Compound, Symmetry, System, Theory, Result
ZrF₃, P6₃/mcm, -, "r2SCAN, for the best-conducting or the mean polarisation", photon energy for an interband contribution of 1 to the imaginary permittivity (light polarized along the best-conducting direction or polarization-averaged) 0.31 eV; first plasmon energy E_p (best-conducting or mean polarisation) 3.75 eV
Ta₃NaS₆, R32, -, "r2SCAN+rVV10, for the best-conducting or the mean polarisation", photon energy for an interband contribution of 1 to the imaginary permittivity (light polarized along the best-conducting direction or polarization-averaged) 2.35 eV; first plasmon energy E_p (best-conducting or mean polarisation) 1.12 eV
YOTeI, P4/nmm, -, "r2SCAN+rVV10, for the best-conducting or the mean polarisation", photon energy for an interband contribution of 1 to the imaginary permittivity (light polarized along the best-conducting direction or polarization-averaged) 1.37 eV; first plasmon energy E_p (best-conducting or mean polarisation) 1.29 eV
HgRbCl, P4/nmm, -, "r2SCAN+rVV10, for the best-conducting or the mean polarisation", photon energy for an interband contribution of 1 to the imaginary permittivity (light polarized along the best-conducting direction or polarization-averaged) 2.29 eV
NaCa2N, R-3m, -, "r2SCAN+rVV10, for the best-conducting or the mean polarisation", photon energy for an interband contribution of 1 to the imaginary permittivity (light polarized along the best-conducting direction or polarization-averaged) 2.04 eV; first plasmon energy E_p (best-conducting or mean polarisation) 2.18 eV
C11b NbSi2, I4/mmm, -, "r2SCAN+rVV10, for the best-conducting or the mean polarisation", photon energy for an interband contribution of 1 to the imaginary permittivity (light polarized along the best-conducting direction or polarization-averaged) 0.30 eV; first plasmon energy E_p (best-conducting or mean polarisation) 20.37 eV
Cu₃AcCa₂O₆, C2/m, -, "r2SCAN+rVV10, for the best-conducting or the mean polarisation", photon energy for an interband contribution of 1 to the imaginary permittivity (light polarized along the best-conducting direction or polarization-averaged) 2.27 eV; first plasmon energy E_p (best-conducting or mean polarisation) 1.97 eV
BiHgLi₂, Fm3̄m, -, "r2SCAN+rVV10, for the best-conducting or the mean polarisation", photon energy for an interband contribution of 1 to the imaginary permittivity (light polarized along the best-conducting direction or polarization-averaged) 0.43 eV
PdRbH₂, P4/mmm, -, "r2SCAN+rVV10, for the best-conducting or the mean polarisation", photon energy for an interband contribution of 1 to the imaginary permittivity (light polarized along the best-conducting direction or polarization-averaged) 2.14 eV; first plasmon energy E_p (best-conducting or mean polarisation) 2.15 eV
Pt₃Li₅B, P6̄2m, -, "r2SCAN, for the best-conducting or the mean polarisation", photon energy for an interband contribution of 1 to the imaginary permittivity (light polarized along the best-conducting direction or polarization-averaged) 0.49 eV; first plasmon energy E_p (best-conducting or mean polarisation) 1.50 eV
TaHg₂AgF₆, P3̄1m, -, "r2SCAN, for the best-conducting or the mean polarisation", photon energy for an interband contribution of 1 to the imaginary permittivity (light polarized along the best-conducting direction or polarization-averaged) 1.08 eV; first plasmon energy E_p (best-conducting or mean polarisation) 3.49 eV
Ta₃KS₆, P6̄2m, -, "r2SCAN, for the best-conducting or the mean polarisation", photon energy for an interband contribution of 1 to the imaginary permittivity (light polarized along the best-conducting direction or polarization-averaged) 2.45 eV; first plasmon energy E_p (best-conducting or mean polarisation) 1.11 eV
MgAlB, F-43m, -, "r2SCAN, for the best-conducting or the mean polarisation", photon energy for an interband contribution of 1 to the imaginary permittivity (light polarized along the best-conducting direction or polarization-averaged) 2.75 eV
MgBeN, R-3m, -, "r2SCAN+rVV10, for the best-conducting or the mean polarisation", photon energy for an interband contribution of 1 to the imaginary permittivity (light polarized along the best-conducting direction or polarization-averaged) 0.63 eV; first plasmon energy E_p (best-conducting or mean polarisation) 3.37 eV
Th₂CsTe₆, Immm, -, "r2SCAN, for the best-conducting or the mean polarisation", photon energy for an interband contribution of 1 to the imaginary permittivity (light polarized along the best-conducting direction or polarization-averaged) 1.13 eV; first plasmon energy E_p (best-conducting or mean polarisation) 11.96 eV
Y₂PBr₂, R3̄m, -, "r2SCAN+rVV10, for the best-conducting or the mean polarisation", photon energy for an interband contribution of 1 to the imaginary permittivity (light polarized along the best-conducting direction or polarization-averaged) 2.35 eV; first plasmon energy E_p (best-conducting or mean polarisation) 1.71 eV
Ag₂Li₃H₂, R3̄m, -, "r2SCAN, for the best-conducting or the mean polarisation", photon energy for an interband contribution of 1 to the imaginary permittivity (light polarized along the best-conducting direction or polarization-averaged) 0.41 eV; first plasmon energy E_p (best-conducting or mean polarisation) 3.18 eV
Hg₂SrIF, P4/nmm, -, "r2SCAN, for the best-conducting or the mean polarisation", photon energy for an interband contribution of 1 to the imaginary permittivity (light polarized along the best-conducting direction or polarization-averaged) 2.14 eV; first plasmon energy E_p (best-conducting or mean polarisation) 0.79 eV
CoSbTe, Pmn2₁, -, "r2SCAN, for the best-conducting or the mean polarisation", photon energy for an interband contribution of 1 to the imaginary permittivity (light polarized along the best-conducting direction or polarization-averaged) 0.57 eV
Re3BeAlSi4, I4mm, "wavelength: 633, thickness: 10", "r2SCAN, for the best-conducting or the mean polarisation", photon energy for an interband contribution of 1 to the imaginary permittivity (light polarized along the best-conducting direction or polarization-averaged) 0.71 eV
Re₂K₃P₄, Cm, -, "r2SCAN+rVV10, for the best-conducting or the mean polarisation", photon energy for an interband contribution of 1 to the imaginary permittivity (light polarized along the best-conducting direction or polarization-averaged) 0.53 eV; first plasmon energy E_p (best-conducting or mean polarisation) 1.09 eV
Zr₂CsTe₆, Immm, -, "r2SCAN+rVV10, for the best-conducting or the mean polarisation", photon energy for an interband contribution of 1 to the imaginary permittivity (light polarized along the best-conducting direction or polarization-averaged) 1.04 eV; first plasmon energy E_p (best-conducting or mean polarisation) 12.20 eV
Li4AgH3, P3m1, -, "r2SCAN, for the best-conducting or the mean polarisation", photon energy for an interband contribution of 1 to the imaginary permittivity (light polarized along the best-conducting direction or polarization-averaged) 0.50 eV; first plasmon energy E_p (best-conducting or mean polarisation) 2.72 eV
Hg₃BaTe, P4/nmm, -, "r2SCAN, for the best-conducting or the mean polarisation", photon energy for an interband contribution of 1 to the imaginary permittivity (light polarized along the best-conducting direction or polarization-averaged) 0.94 eV